{"formula": "hydroxylated (-111) surface of monoclinic HfO2 with 2.3 terminal and 2.3 bridging OH groups per nm²", "case": "C atom (in C8H20N2OTa; bonded to 3 H and C; C-C 1.52 Å; one of 2 alike) of the adsorbed product of the step O-Ta(NtBu)(NEt2)2* + H2O → O-Ta(NtBu)(NEt2)(OH)* + HNEt2 (earlier: Ta(NtBu)(NEt2)3 binds at O-H and loses NEt2 as HNEt2), 0.76 nm⁻² coverage", "xc": "PBEsol ΔSCF on r2SCAN+rVV10 geometries", "remark": "its lab check passed, but had no case like this; the product may have lower forms", "EB(C 1s) (adsorbate-free surface E_vac = 0, calibrated to one experimental line) [eV]": 290.22}
{"formula": "adsorbate-free GaN(10-10)", "case": "reaction AlCl3(g) → AlCl2* + Cl* (dissociative adsorption; AlCl2 goes to the N atom and Cl to the Ga atom) at two top atoms that face each other across a trough (bare Ga and bare N), 1.32 nm² slab cell", "xc": "HSE06-D3(BJ)//r2SCAN+rVV10", "remark": "not checked against measurements", "binding energy before reaction (negative if bound) [eV]": -3.70, "reaction energy with the separated reactants as the zero of energy, to the product [eV]": -3.55}
{"formula": "zinc-blende InP", "sg": "F-43m", "case": "Mo on In's site, in its lowest form at each charge", "xc": "hybrid DFT (HSE06)", "ΔV_rel (q = +1, EF = EV) [Å^3]": -7.5, "Ω_rel for q = +1 with EF at the conduction-band minimum [Å^3]": 6.7, "slope of defect formation energy vs. (001) biaxial tensile strain, charge state +1, Fermi level at VBM [meV/%]": 30, "formation energy change per unit tensile strain under [110] uniaxial stress, q = +1, EF at the valence band maximum [meV/%]": 15}
{"formula": "bare α-Al2O3(1-102)", "case": "ordered monolayer of the amine C8H19N (R-NH2 → RNH2*, R = octyl), 4.11 molecules per nm², 1 per cell", "xc": "optB88-vdW on rev-vdW-DF2 geometries", "remark": "this kind of calculation missed its lab check; such changes were mostly too negative", "ΔWF upon coating (vacuum-level offset, band bending not included) [eV]": -2.20}
{"formula": "near-interface V_O–F defect in the o-Hf0.5Zr0.5O2(100)/a-SiO2 stack", "case": "located 1.8 Å inside the orthorhombic Hf0.5Zr0.5O2 layer from interface 1", "xc": "HISS", "remark": "one site in one model; one charge is only metastable; the same calculation in HSE06 missed its lab check", "trap level Et(0/-1) referenced to EV of orthorhombic Hf0.5Zr0.5O2 [eV]": 6.49}
{"formula": "wurtzite AlN", "sg": "P63mc", "case": "interstitial Ru, charge +2, no free-carrier scattering, averaged over directions", "xc": "HSE06 (partly with r2SCAN force constants) + T-matrix and Boltzmann transport", "remark": "the same calculation in r2SCAN missed its lab check on dopants that give free carriers; the defect's scattering is probably a little low", "defect concentration nd that lowers κL by 10% at 300 K [cm⁻³]": 3.6e+18, "defect concentration nd that lowers κL by 50% at 300 K [cm⁻³]": 4.4e+19}
{"formula": "Sn–O bond cleavage in the Sn(OH)3–OIn(OH)2(H2O) cluster (model of oxides of In, Ga, Zn or Sn such as IGZO or ITO) by aqueous HF2⁻", "case": "3 added explicit waters, c(etchant) = 1 mol/L, via initial addition of the new group to the metal", "xc": "ωB97M-V/C-PCM//B3LYP-D4", "remark": "this method missed its lab check; the change with temperature is unreliable; the metal has fewer neighbors than in many solids, so may react far more easily than its film; the metal may hold too few waters; ωB97M-V's barriers on metals are below measured ones; forms with a further bridge, which can be much lower, were left out", "log10 k (Eyring, per bond, k in s⁻¹, 80 °C, 1 M etchant)": 1.5}
{"formula": "amorphous SiO2 after drying, with 1.4 free OH/nm² and exposed, strained Si centers", "case": "surface Si atom (bonded to 4 O, and to Co of the adsorbate; 1.5 Å below the adsorbate-free surface's top heavy atom) beside intact adsorbed CoCp(CO)2, 0.69 nm⁻² coverage", "xc": "r2SCAN on r2SCAN+rVV10 geometries", "remark": "one small patch, and a learned potential made the glass; the surface is metastable, as it has a lower form; at best metastable, as a reacted form is lower", "Bader charge on Si in the ground state [e]": 2.99, "Si Bader charge (core-hole state, incl. hole charge) [e]": 2.81}
{"formula": "β-ZrF4 (-111) facet", "case": "ligand transfer F* + HCOOH → HCOO* + HF, which hands HCOO to a top Zr atom (originally bonded to 6 F), lateral cell area of 1.80 nm²", "xc": "RPBE//r2SCAN+rVV10", "remark": "not checked against measurements; the product has a lower form", "reaction energy at infinite separation of both reactants and products [eV]": 0.71, "energy of the desorbed gaseous product relative to its adsorbed state [eV]": -0.19}
{"formula": "c-BN", "case": "C_B-v_B complex, charge -1, Cs symmetry, atom: the defect's C, with 4 N as neighbours", "xc": "DFT (r2SCAN)", "highest local vibrational mode (LVM) frequency with only this atom allowed to move [cm-1]": 1034, "single-atom vibrational frequency along the axis of intermediate stiffness with all other atoms frozen [cm-1]": 922, "single-atom vibrational frequency in the softest direction with all other atoms frozen [cm-1]": 823}
{"formula": "rutile O2Sn", "case": "Au_Sn, charge -1, spin 1, about D2h symmetry, nucleus: Sn with 6 O at 2.02 to 2.08 Å, 3.2 Å from the atom with the most spin, mean of 2 alike", "xc": "DD-PBE0 on HSE06 geometries", "remark": "the ground state is unsure", "spin density integrated over the atom's Voronoi cell [electrons]": 0.002}
{"formula": "Re(0001) with 8.6 F/nm² on the terrace", "case": "etch step *ReF4 + *F → ReF5(g) (the Re is an adatom, and takes F from the terrace), lateral cell area of 1.05 nm²", "xc": "r2SCAN+rVV10", "remark": "not checked against measurements; the open-shell product is less sure; the reference surface relaxed to a lower form; the surface rearranged as it relaxed", "reaction energy with the separated products as the final state [eV]": 3.77, "energy of the desorbed gaseous product relative to its adsorbed state [eV]": 3.69}
{"formula": "fluorinated In2O3(111) surface of the bixbyite phase at a F coverage of 3.4 nm⁻²", "case": "ligand transfer F* + HI → I* + HF, which hands I to a top In atom (originally bonded to 3 O and 3 F), lateral cell area of 1.78 nm²", "xc": "HSE06-D3(BJ)//r2SCAN+rVV10", "remark": "not checked against measurements; the reagent may bind far more strongly at the surface's O", "initial-state adsorption energy E_ads (negative values indicate binding) [eV]": -0.36}
{"formula": "atomic Ni adsorbed on Ni-terminated δ-Ni2Si(100) (axes b < a < c) precovered with 1.9 PF3 per nm²", "case": "simulation cell of 1.05 nm² in the surface plane", "xc": "RPBE//rev-vdW-DF2", "remark": "the same calculation in rev-vdW-DF2 missed its lab check on clean surfaces", "formation energy, Ni(s) reference [eV]": -0.02, "weakening of adsorption relative to the clean surface (positive if weaker) [eV]": 0.06}
{"formula": "Ge(111), with one H on each top Ge atom", "case": "etch step (*Ge)SiCl3 + Cl(g) → *Ge• + SiCl4(g) (Cl• breaking the last Si-Ge back bond, from the Si side), 1.25 nm² cell", "xc": "r2SCAN+rVV10", "remark": "its electronic state is in doubt; without the halogen atom's spin-orbit coupling", "difference in zero-point vibrational energy between the separated products and the separated reactants [eV]": 0.01}
{"formula": "Pt substituting for one Si atom in the first atomic plane of the Si-terminated (021) surface of TiSi2 in the C49 structure", "case": "lattice constants in the order a < c < b", "xc": "RPBE on rescaled rev-vdW-DF2 geometries", "remark": "the same calculation in rev-vdW-DF2 missed its lab check on pure metals; the real surface would probably be partly covered by its own adatoms", "reaction energy ΔE for host + Pt(s) → Pt-substituted host + Si(s) [eV]": -0.30, "E_seg (vs. equivalent site 5.4 Å deep, negative when this site is preferred) [eV]": -0.58}
{"formula": "tetragonal (P42/nmc) Hf0.5Zr0.5O2 with Sr on 3.12% of the cation sites and compensating vacancies on 1.56% of the O sites", "case": "clamped to the polar phase's (001) plane at -1% biaxial strain, in its own lowest orientation, one quasi-random Zr16Hf15SrO63 cell", "xc": "DFT-PBEsol", "remark": "the same calculation in r2SCAN+rVV10 missed its lab check", "ΔE vs. polar Pca21 film [meV per formula unit]": 38.8}
{"formula": "I loss from cyclo[CH(SiI2)CHCHCHCH]* to the surface, giving cyclo[CH(SiI)CHCHCHCH]* + I*, on Co/Si-terminated CoSi2(110)", "xc": "harmonic transition-state theory on r2SCAN+rVV10//rev-vdW-DF2", "remark": "the same calculation in rev-vdW-DF2 missed its lab check on barriers; no saddle, as the path falls straight to the products", "log10 kb (s⁻¹ per site, unit coverages) at 300 °C": 10.2}
{"formula": "cubic NTa", "sg": "Fm-3m", "case": "free-standing (100) nanofilm (thickness 2.2 nm), 10-atomic-layer-thick film", "xc": "DFT (r2SCAN)", "relaxed d_1,2 (top layer = 1) [Å]": 2.245, "relaxed d_2,3 (top layer = 1) [Å]": 2.251, "relaxed d_3,4 (top layer = 1) [Å]": 2.269}
{"formula": "ZrC", "sg": "Fm-3m", "case": "B migration by the interstitial mechanism, under 1 bar each of B2H6 and H2, as if the solution stayed dilute and no compound formed", "xc": "PBEsol + harmonic transition-state theory on rescaled r2SCAN geometries and vibrations", "remark": "not checked against measurements", "log₁₀[Φ/(atoms m⁻¹ s⁻¹)] at 100 °C": -11.7, "log₁₀[Φ/(atoms m⁻¹ s⁻¹)] at 400 °C": 5.8, "log₁₀[Φ/(atoms m⁻¹ s⁻¹)] at 800 °C": 14.0}
{"formula": "adsorbate-free Ta (110) facet", "case": "surface Ta atom (bonded to H and 10 Ta; level with the adsorbate-free surface's top heavy atom; one of 2 alike) beside the adsorbed product of the step NH3 → NH2* + H* (NH3 dissociates at a bond to H), 0.81 nm⁻² coverage", "xc": "PBEsol ΔSCF on r2SCAN+rVV10 geometries", "remark": "the product may have lower forms", "Ta 4f7/2 BE (vs. EF, one-point calibration to experiment) [eV]": 21.92, "ΔEB(Ta 4f7/2) relative to the substrate line [eV]": 0.36}
{"formula": "In(OH)2(H2O)–PH2 + H3O⁺(aq) (In–P acid hydrolysis, InP cluster model)", "case": "without additional explicit water molecules, etchant 1 mol L⁻¹, hydrolysis route", "xc": "ωB97M-V/SMD//B3LYP-D4", "remark": "this method missed its lab check; in ωB97M-V/SMD it lies below a neighboring minimum, so is no barrier from that side; includes the metal's uptake of water; the metal may hold too few waters; with so few waters the separated reactants lie too high, so the etchant seems too reactive", "ΔG(isolated reactants → transition state 2) for cleavage of the In–P bond at 25 °C [kJ mol⁻¹]": -26.7}
{"formula": "trigonal NTa2", "sg": "P-3m1", "case": "free-standing (10-10) nanofilm (thickness 0.44 nm), 5 atomic planes thick, tantalum outermost on each side, initially 0.89 Å from the tantalum plane beneath, conduction along [0001] at 300 K", "xc": "DFT (r2SCAN)", "remark": "not checked against measurements", "ballistic conductance normalised to width [G₀/nm]": 5.21, "specific ballistic conductance Gb/A [×10¹⁵ S/m²]": 0.909, "ratio of ballistic conductance per cross-sectional area to that of the bulk": 0.984, "relative conductivity σ/σ_bulk (constant-τ approximation, same τ for both)": 0.392}
{"formula": "rhombohedral Bi2Te3", "case": "Pb_Bi", "xc": "r2SCAN+rVV10 with HSE06 band edges + a hydrogenic model with r2SCAN's band mass", "remark": "spin-orbit coupling matters here, and is left out; this method missed its lab check", "(0/-1) acceptor level above the valence band [eV]": 0.00, "(0/-1) acceptor level below the conduction band [eV]": 0.84}